Simulation summary

HSE06 hybrid DFT gives a pair made of boron at the carbon position and an interstitial oxygen atom in 4H-SiC in P6_3mc (4H polytype, charge +2, spin 1/2, on the quasi-cubic site of C, about Cs symmetry, nucleus: C with 4 Si at 1.85 to 1.90 Å, 2.87 Å from the atom with the most spin, mean of 2 alike) an isotropic ¹³C hyperfine coupling a of 5.27 MHz, an axial ¹³C hyperfine coupling b (A∥ = a + 2b) of 5.00 MHz, a net spin on the atom (in its Voronoi cell) of 0.042 electrons, a net s spin on the atom (in its PAW sphere) of 0.002 electrons and a net p spin on the atom (in its PAW sphere) of 0.025 electrons.